DFT results

HSE06 on r²SCAN geometries predicts that an O atom (bonded to 1 In, 1 Ga and 1 Zn; 2.85 Å from the defect) at interstitial H (charge +1; as a hydroxyl; nearest metals Zn at 2.6 Å, In at 2.6 Å, In at 2.7 Å, Zn at 2.9 Å and Zn at 3.1 Å) in a-InGaZnO4 at a low density of 5.24 g/cm³ (remark: such values missed their lab check; a learned potential made the glass) has a quadrupole coupling C_Q of ¹⁷O of 5.29 MHz.